Simulation summary

Zr₄LiAlC₂ in No. 187
functional: PET-OMat-S (machine-learned potential)
average volume per atom: 18 A^3/atom

Cd₃Mg₃S₅Se in No. 8
functional: GGA-PBEsol
hole conductivity effective mass (directional harmonic mean): 0.466 mₑ

PbSnSeTe in No. 123, -3% biaxial strain in the (001) plane
functional: GGA-PBE
E(ε) − E(0): 24.23 meV per atom
mean in-plane stress σ∥ (positive = tensile): -4.334 GPa

WReS₃Se in No. 156
functional: PBE+D3(BJ)
lowest optical phonon frequency at Γ (imaginary shown as negative): 29.90 1/cm